Computed values

unsupported 6-cation-layer ZrO2 (100) slab cleaved from the monoclinic P21/c phase, under -3% biaxial strain, clean surfaces
functional: one-shot HSE06 on r²SCAN+rVV10 orbitals and geometries
remark: this method missed its lab check; the k-mesh can miss a band edge
ionisation energy (from the bulk band edge, mean of both faces): 8.43 eV

α-quartz SiO2 in P3221, As on Si's site next to interstitial H, charge 0, atom: O with 1 H at 0.97 Å and 1 Si at 1.60 Å, 1.0 Å from the defect
functional: r²SCAN
Bader charge of O (ground state): -1.50 e
change in the Bader charge of O (from the perfect crystal): 0.12 e

one Li atom on suspended graphene with a C mono-vacancy under 6% tensile biaxial strain
functional: RPBE on r²SCAN+rVV10 geometries
remark: not checked against measurements; leaving the opening costs more
barrier to pass through the sheet from where it lands: 1.23 eV

amorphous oxide of Ga and Zn in the atomic ratio 5:1, Ga atom (bonded to 5 O; 3.50 Å from the defect) at an O vacancy (charge +2; the missing O was bonded to 3 Ga; nearest metals Ga at 2.3 Å, Ga at 2.3 Å, Ga at 2.6 Å, Ga at 2.8 Å and Ga at 3.5 Å)
functional: LAK on r²SCAN geometries
remark: such values missed their lab check; a learned potential made the glass
quadrupole coupling C_Q of ⁷¹Ga: -12.4 MHz

gallium monophosphide (GaP), missing gallium atom, charge -2, spin 1/2, about C3v symmetry, nucleus: Ga with 4 P at 2.32 to 2.39 Å, 4.48 Å from the atom with the most spin, mean of 6 alike
functional: HSE
net spin on the atom (in its Voronoi cell): -0.001 electrons

amorphous In-Ga-Zn oxide (In:Ga:Zn = 1:3:2), O atom (bonded to 1 In and 2 Ga; 3.45 Å from the defect) at an O vacancy (charge +2; the missing O was bonded to 2 In, 1 Ga and 1 Zn; nearest metals Ga at 2.1 Å, In at 2.3 Å, Zn at 2.5 Å, In at 2.7 Å and Ga at 3.6 Å)
functional: r²SCAN
remark: such values missed their lab check; a learned potential made the glass; includes a lasting rearrangement of the glass
quadrupole coupling C_Q of ¹⁷O: 5.13 MHz
field-gradient asymmetry η: 0.53

free pair of neutral calcium and cadmium atoms, lowest-energy state found, with respect to the isolated atoms
functional: scalar-relativistic LDA
remark: not checked against measurements
interaction energy (1.2 Å apart): 61.80 eV
interaction energy (1.3 Å apart): 42.27 eV
interaction energy (1.4 Å apart): 29.21 eV
interaction energy (1.5 Å apart): 20.46 eV
interaction energy (1.6 Å apart): 14.57 eV
interaction energy (1.8 Å apart): 7.675 eV

(2×1) phase of H-covered Ge(001), neutral C atom on Ge's site, 1.28 nm² surface cell
functional: rev-vdW-DF2//r²SCAN+rVV10
remark: r2SCAN+rVV10 missed its lab check
segregation energy from the ninth atomic layer to the top atomic layer (negative if favourable): -1.20 eV
segregation energy from the ninth atomic layer to the second atomic layer (negative if favourable): -0.37 eV
segregation energy from the ninth atomic layer to the third atomic layer (between the dimer rows) (negative if favourable): 0.41 eV
segregation energy from the ninth atomic layer to the third atomic layer (under a dimer row) (negative if favourable): -0.49 eV
segregation energy from the ninth atomic layer to the fourth atomic layer (between the dimer rows) (negative if favourable): 0.29 eV
segregation energy from the ninth atomic layer to the fourth atomic layer (under a dimer row) (negative if favourable): -0.33 eV

amorphous multicomponent oxide with In, Ga and Zn cations in a mole ratio of 3:1:2, In atom (bonded to 5 O; 3.95 Å from the defect) at interstitial H (charge -1; as a hydroxyl; nearest metals Ga at 2.5 Å, In at 2.8 Å, Zn at 2.8 Å, Zn at 3.2 Å and Ga at 3.3 Å)
functional: LAK on r²SCAN geometries
remark: such values missed their lab check, which had only other elements; a learned potential made the glass; it may ionize in a larger cell; metals trap two of the electrons, and in HSE06 such forms are almost never as stable as charge +1
quadrupole coupling C_Q of ¹¹⁵In: 162 MHz

β-Si3N4(0001) with 6.0 NH2 and 6.0 NH per nm², N atom (in C4H12NSi; bonded to H, C and Si; accepting an H bond from N) of the adsorbed product of the step N-H* + SiH2(NHtBu)2 → N-SiH2(NHtBu)* + tBuNH2, coverage 0.67 per nm²
functional: r²SCAN ΔSCF on r²SCAN+rVV10 geometries
remark: not checked against measurements; the product may have lower forms
core-level N 1s binding-energy shift (relative to N bonded to H, C and Si in gaseous SiH2(NHtBu)2): -1.12 eV
initial-state part of the N 1s shift (relative to N bonded to H, C and Si in gaseous SiH2(NHtBu)2): -0.19 eV
final-state (screening) part of the N 1s shift (relative to N bonded to H, C and Si in gaseous SiH2(NHtBu)2): -0.93 eV

the reaction SiH3Cl* → SiH3* + Cl* on Si-terminated C54-TiSi2(111) precovered with 8.8 Si per nm², 1.36 nm² cell
functional: r²SCAN+rVV10//rev-vdW-DF2
remark: the same calculation in rev-vdW-DF2 missed its lab check on clean surfaces' barriers
activation barrier from the adsorbed reactant: 0.63 eV
reverse activation barrier from the separately adsorbed products: 1.23 eV
energy of the transition state relative to the gas-phase reactant: 0.31 eV

aqueous Ge-H bond breaking on germanium (Ge(GeH3)2F-H cluster) with HF as the etching species, 3 additional explicit water molecules, 1 M etchant, associative mechanism
functional: PBE0-D3(BJ)/SMD//B3LYP-D4
remark: this method missed its lab check
Gibbs energy of the reactant complex relative to the separated reactants (25 °C): 23.9 kJ/mol
Gibbs energy of the intermediate relative to the separated reactants (adduct, 25 °C): 44.2 kJ/mol
Gibbs energy of the second transition state relative to the separated reactants (Ge-H breaks and H transfer, 25 °C): 114.3 kJ/mol
Gibbs energy of the product complex relative to the separated reactants (25 °C): 13.7 kJ/mol

a-InGaZnO4 at a low density of 4.75 g/cm³, Zn atom (bonded to 4 O; 3.24 Å from the defect) at interstitial H (charge -1; as a hydroxyl; nearest metals Zn at 2.6 Å, In at 2.7 Å, Ga at 2.7 Å, Zn at 2.8 Å and Ga at 2.9 Å)
functional: HSE06 on r²SCAN geometries
remark: such values missed their lab check; a learned potential made the glass; metals trap two of the electrons, and in HSE06 such forms are almost never as stable as charge +1; includes a lasting rearrangement of the glass
quadrupole coupling C_Q of ⁶⁷Zn: 30.2 MHz

Si3Ge (P-4m2) with Al on 0.694% of the Si sites (2.5×10²⁰ cm⁻³), ordered alloy, periodic array of neutral dopants, site beside 2 Si and 2 Ge, at the undoped r2SCAN lattice, site symmetry mm2, no spin-orbit coupling
functional: r²SCAN
remark: not checked against measurements; another form is close in energy, and other methods may prefer it
dopant scattering potential for holes (rms matrix element times cell volume, between states 0.40 Å⁻¹ apart and 0.08 eV from the band edge): 200 eV Å³

a 6-atom Pt cluster on bare WC(0001), ending in W, lowest form found, unreacted with the surface
functional: RPBE
remark: the same calculation in r2SCAN+rVV10 missed its lab check; a larger cell may hold a lower, longer shape
binding energy per atom against isolated adatoms (positive if bound): 0.00 eV
energy to detach one atom as an isolated adatom: -0.11 eV
energy per atom relative to the bulk metal: -0.86 eV
binding energy per atom against free atoms (positive if bound): 5.69 eV
energy to split into adsorbed clusters of 4 and 2 atoms: -0.03 eV
energy to split into adsorbed clusters of 3 and 3 atoms: -0.06 eV

amorphous HfO2 film surface with an areal OH density of 6.7/nm², tetrakis(ethylmethylamido)hafnium adsorbed on a full inhibitor layer of bis(dimethylamino)dimethylsilane (bound by SiMe2(NMe2)2 + H* → SiC4H12N* + C2H7N; 1.7 per nm²), 1.19 nm² surface unit cell, gas-phase pressure of 10 Pa
functional: transition-state theory on ωB97M-V//r²SCAN+rVV10
remark: not checked against measurements; one patch of a glass that a learned potential made; with estimated vibrations
log10 of the equilibrium fractional coverage by the intact molecule, ignoring reactions (250 °C): -6.2

HfBr4 adsorbed on Si0.5Ge0.5(100)-(2×1), with one H on each dimer atom, coverage 0.82 per nm², intact
functional: HSE06-D3//r²SCAN+rVV10
remark: not checked against measurements; one random arrangement of the alloy
adsorption energy (negative if bound): -0.82 eV

tetragonal (P42/nmc) Hf0.5Zr0.5O2 with Al on 6.25% of the cation sites, Sc on 6.25% of the cation sites and compensating vacancies on 3.12% of the O sites, stress-free, one quasi-random Hf14Zr14Al2Sc2O62 cell
functional: LDA
remark: the same calculation in r2SCAN+rVV10 missed its lab check; the tetragonal cell is distorted, and is tetragonal only on average; the cell is held, and may deform if free; linear only in small fields
mean static permittivity (at fixed strain): 35.2
lowest principal static permittivity (at fixed strain): 24.0
middle principal static permittivity (at fixed strain): 32.9
highest principal static permittivity (at fixed strain): 48.8

Mo (110), bare, reaction MoOCl4 → MoOCl3* + Cl* at a full inhibitor layer of butanal (bound by butanal → C4H7O* + ½ H2; 5.9 per nm²), less one molecule per cell,, 1.54 nm² supercell
functional: optB88-vdW//r²SCAN+rVV10
remark: not checked against measurements; a product has no bond to the surface, and might desorb
reaction energy (from the separated reactants to the adsorbed products): -1.77 eV

cubic red copper oxide (Cu2O) in Pn-3m, No. 224, zinc dopant on a copper site, lowest formation energy configuration for each q
functional: r²SCAN
remark: not checked against measurements
relaxation volume (charge -1, Fermi level at the valence band top): 3.0 Å³
relaxation volume (charge -1, Fermi level at the conduction band bottom): 0.1 Å³
slope of the formation energy with tensile biaxial strain in the (001) plane (charge -1, Fermi level at the valence band top, minimum over orientations): -31 meV/%
slope of the formation energy with tensile biaxial strain in the (001) plane (charge -1, Fermi level at the valence band top, maximum over orientations): 7 meV/%
slope of the formation energy with tensile strain under uniaxial stress along [110] (charge -1, Fermi level at the valence band top, minimum over orientations): -17 meV/%
slope of the formation energy with tensile strain under uniaxial stress along [110] (charge -1, Fermi level at the valence band top, maximum over orientations): 5 meV/%

molybdenum interstitial in amorphous Si2N2O, charge state +3, averaged over the lowest-energy site in each cell
functional: r²SCAN
remark: a learned potential made the glass; the guest binds to a flaw of the glass in some cells
Bader charge of Mo: 1.68 e
net spin moment: 3 μB

P placed in a single Ti vacancy 1.3 Å below the γ-TiAl(110) surface with Al termination, 4-atom cell indexing
functional: rev-vdW-DF2
remark: this method missed its lab check on pure metals
substitution energy (P taken from gaseous PH3 minus 3/2 H2, Ti returned to solid Ti): -0.80 eV
segregation energy (from the like site 4.2 Å deep, negative if this site is favored): -0.24 eV

thermal Rh ALD recipe on Rh(111) with Rh(HFAC)(CO)2 dosed first and H2O second, doses: 10 Pa for 2 s then 100 Pa for 10 s, with 5 s purges, hfac: hexafluoroacetylacetonate
functional: a mean-field microkinetic model on r²SCAN+rVV10//rev-vdW-DF2 (worse than guessing on published processes)
remark: this model missed its lab check; the model has no sink for the precursor's carbon, so any that stays limits growth; the slab's lower magnetic state isn't used; self-limited growth
net Rh growth per cycle (400 °C): 3.4 atoms/nm²

amorphous In2O3, O atom (bonded to 3 In; 2.82 Å from the defect) at an O vacancy holding one H (charge +1; as H on metal; the missing O was bonded to 3 In; nearest metals In at 2.3 Å, In at 2.7 Å, In at 2.8 Å, In at 2.8 Å and In at 3.6 Å)
functional: LAK on r²SCAN geometries
remark: such values missed their lab check; a learned potential made the glass
quadrupole coupling C_Q of ¹⁷O: 4.75 MHz